First-principles data

compound & symmetry & theory & Cs 5p orbital occupancy per atom & Cs 5p-band center vs. VBM (occupied states) [eV] & Rb 4p orbital occupancy per atom & Rb 4p-band center vs. VBM (occupied states) [eV] & K 3p orbital occupancy per atom & K 3p-band center vs. VBM (occupied states) [eV] \\
\hline
rhombohedral Cs₄RbK₃H₈ & No. 166 & r2SCAN+rVV10 & 6.0 & -8.42 & 6.0 & -10.47 & 6.0 & -13.27 \\